Computed values

[PBE0@PBE] PbCdSeTe in P3m1: calculated min. direct gap = 2.619 eV